## diamond cubic Si (Fd-3m), Au on Si's site next to interstitial C, charge 0, spin 3/2, about Cs symmetry, nucleus: Si with 3 Si at 2.38 to 2.39 Å and 1 Au at 2.53 Å, 5.66 Å from the atom with the most spin
DD-PBE0 on HSE06 geometries results
remark: a state with opposed spins is lower; the ground state is unsure
net spin on the atom (in its Voronoi cell): 0.073 electrons